DFT results

rev-vdW-DF2 predicts that neutral antisite Se on the Te sublattice (SeTe) (next to 3 W) in NbWSe2Te2 (space group #156) (24-atom cell) has an avg. 1NN radial relaxation around the defect (+ outward, − inward) of -0.043 Å and a greatest distance moved by any host atom of 0.045 Å. r2SCAN+rVV10 predicts that a neutral Pt-on-S antisite in Pt3S2Se4 (space group C2/m) (27-atom cell) has an avg. 1NN radial relaxation around the defect (+ outward, − inward) of -0.161 Å and a greatest distance moved by any host atom of 0.618 Å. r2SCAN predicts that a neutral Ga-on-S antisite (site 2 of 4) in AlIn3Ga2Te4S4 (space group Pm) (28-atom cell) has an avg. 1NN radial relaxation around the defect (+ outward, − inward) of -0.026 Å and a greatest distance moved by any host atom of 0.503 Å. PBEsol predicts that a neutral In vacancy defect (VIn) (site 4 of 6) in In6GaP2As5 (space group #8) (42-atom cell) has an avg. 1NN radial relaxation around the defect (+ outward, − inward) of -0.289 Å and a greatest distance moved by any host atom of 0.576 Å. PBEsol predicts that a neutral Mg vacancy defect (VMg) in MgTa2O6 (space group #31) (36-atom cell) has an avg. 1NN radial relaxation around the defect (+ outward, − inward) of 0.134 Å and a greatest distance moved by any host atom of 0.201 Å. PBEsol gives a neutral Y vacancy in YScO3 (space group R3c) (30-atom cell) an avg. 1NN radial relaxation around the defect (+ outward, − inward) of 0.327 Å and a greatest distance moved by any host atom of 0.389 Å. PBE predicts that a neutral Te vacancy in Cd2SeTe (space group P3m1) (36-atom cell) has an avg. 1NN radial relaxation around the defect (+ outward, − inward) of -0.340 Å and a greatest distance moved by any host atom of 0.772 Å. r2SCAN gives a neutral Ge vacancy defect (VGe) (next to 1 Ge and 3 Sn) in SnGeSi (space group #156) (24-atom cell) an avg. 1NN radial relaxation around the defect (+ outward, − inward) of -0.203 Å and a greatest distance moved by any host atom of 0.215 Å. rev-vdW-DF2 predicts that neutral antisite Pt on the S sublattice (PtS) (next to 1 Hf and 2 Pt) in HfPtS2Se2 (space group #6) (24-atom cell) has an avg. 1NN radial relaxation around the defect (+ outward, − inward) of -0.075 Å and a greatest distance moved by any host atom of 0.230 Å. PBEsol predicts that a neutral Na vacancy defect (VNa) (next to 3 Br, 3 N and 3 Na) in Na2NBr (space group #187) (32-atom cell) has an avg. 1NN radial relaxation around the defect (+ outward, − inward) of -0.127 Å and a greatest distance moved by any host atom of 0.645 Å. PBEsol predicts that a neutral O vacancy defect (VO) (site 3 of 3) in Sn3GeO8 (space group #71) (24-atom cell) has an avg. 1NN radial relaxation around the defect (+ outward, − inward) of -0.027 Å and a greatest distance moved by any host atom of 0.178 Å. PBE predicts that a neutral Se vacancy defect (VSe) (3-fold site) in Nb2Se3 (space group #2) (30-atom cell) has an avg. 1NN radial relaxation around the defect (+ outward, − inward) of 0.028 Å and a greatest distance moved by any host atom of 0.084 Å. PBE predicts that a neutral Ga vacancy defect (VGa) (next to 1 S and 3 Te) in Ga2Te2S (space group #9) (40-atom cell) has an avg. 1NN radial relaxation around the defect (+ outward, − inward) of -0.362 Å and a greatest distance moved by any host atom of 1.224 Å. PBEsol predicts that a neutral Mg vacancy defect (VMg) in MgCd2ZnS4 (space group #156) (32-atom cell) has an avg. 1NN radial relaxation around the defect (+ outward, − inward) of -0.017 Å and a greatest distance moved by any host atom of 0.088 Å. r2SCAN predicts that a neutral As vacancy defect (VAs) in Nb2CAs MAX phase (32-atom cell) has an avg. 1NN radial relaxation around the defect (+ outward, − inward) of 0.027 Å and a greatest distance moved by any host atom of 0.040 Å. r2SCAN gives a neutral Si vacancy defect (VSi) (site 6 of 7) in W3MoGeSi7 (space group #6) (24-atom cell) an avg. 1NN radial relaxation around the defect (+ outward, − inward) of -0.018 Å and a greatest distance moved by any host atom of 0.112 Å. r2SCAN+D3(BJ) gives neutral antisite S on the Sn sublattice (SSn) (site 3 of 4) in Sn4SSe7 (space group #6) (24-atom cell) an avg. 1NN radial relaxation around the defect (+ outward, − inward) of -0.060 Å and a greatest distance moved by any host atom of 0.166 Å. rVV10 predicts that neutral antisite S on the Ge sublattice (SGe) in GeS2 (space group #72) (under -2.4% of biaxial strain in the (001) plane, 36-atom cell) has an avg. 1NN radial relaxation around the defect (+ outward, − inward) of 0.069 Å and a greatest distance moved by any host atom of 0.134 Å. LDA predicts that a neutral Ge vacancy in Zn2SnGeO6 (space group R3) (40-atom cell) has an avg. 1NN radial relaxation around the defect (+ outward, − inward) of 0.223 Å and a greatest distance moved by any host atom of 0.289 Å. PBEsol predicts that a neutral In vacancy defect (VIn) (site 1 of 3) in InAlN2 (space group #8) (36-atom cell) has an avg. 1NN radial relaxation around the defect (+ outward, − inward) of 0.120 Å and a greatest distance moved by any host atom of 0.231 Å. PBE+D3(BJ) predicts that a neutral H vacancy defect (VH) (site 1 of 2) in Mg3H4O5 (space group #164) (48-atom cell) has an avg. 1NN radial relaxation around the defect (+ outward, − inward) of 0.070 Å and a greatest distance moved by any host atom of 0.363 Å. r2SCAN+rVV10 predicts that a neutral S-on-Ni antisite in NiPS3 (space group C2/m) (30-atom cell) has an avg. 1NN radial relaxation around the defect (+ outward, − inward) of 0.195 Å and a greatest distance moved by any host atom of 0.568 Å. PBE+D3(BJ) gives neutral antisite In on the Te sublattice (InTe) (next to 3 Ga) in InGa3Te2Se2 (space group #156) (32-atom cell) an avg. 1NN radial relaxation around the defect (+ outward, − inward) of -0.196 Å and a greatest distance moved by any host atom of 0.198 Å. rev-vdW-DF2 predicts that neutral antisite Pt on the Te sublattice (PtTe) in PtTe (space group #166) (28-atom cell) has an avg. 1NN radial relaxation around the defect (+ outward, − inward) of -0.230 Å and a greatest distance moved by any host atom of 0.248 Å. PBEsol gives a neutral O vacancy (site 1 of 3) in Ru4Pb4O13 (space group I-4m2) (42-atom cell) an avg. 1NN radial relaxation around the defect (+ outward, − inward) of 0.075 Å and a greatest distance moved by any host atom of 0.130 Å. PBE predicts that neutral antisite Hf on the Si sublattice (HfSi) (site 2 of 2) in ZrSnHf2Si4O16 (space group #71) (24-atom cell) has an avg. 1NN radial relaxation around the defect (+ outward, − inward) of 0.203 Å and a greatest distance moved by any host atom of 0.362 Å. PBE+D3(BJ) predicts that a neutral Mo vacancy (site 3 of 3) in WMo3S8 (space group Pmm2) (24-atom cell) has an avg. 1NN radial relaxation around the defect (+ outward, − inward) of -0.016 Å and a greatest distance moved by any host atom of 0.030 Å. r2SCAN gives a neutral Si vacancy defect (VSi) (site 2 of 2) in SnSi3O8 (space group #65) (24-atom cell) an avg. 1NN radial relaxation around the defect (+ outward, − inward) of 0.126 Å and a greatest distance moved by any host atom of 0.147 Å. r2SCAN predicts that a neutral H vacancy defect (VH) in rock-salt RbH (32-atom cell) has an avg. 1NN radial relaxation around the defect (+ outward, − inward) of 0.102 Å and a greatest distance moved by any host atom of 0.102 Å. PBE predicts that a neutral As vacancy defect (VAs) (next to 2 Al and 2 In) in In3Al3As5Sb (space group #8) (36-atom cell) has an avg. 1NN radial relaxation around the defect (+ outward, − inward) of -0.153 Å and a greatest distance moved by any host atom of 0.546 Å. PBEsol gives a neutral Sb-on-Al antisite in Al3GaSb4 (space group P-43m) (32-atom cell) an avg. 1NN radial relaxation around the defect (+ outward, − inward) of 0.259 Å and a greatest distance moved by any host atom of 0.259 Å. PBE predicts that a neutral N vacancy defect (VN) (next to 1 Al and 5 Sc) in Sc3AlN4 (space group #139) (32-atom cell) has an avg. 1NN radial relaxation around the defect (+ outward, − inward) of 0.061 Å and a greatest distance moved by any host atom of 0.108 Å.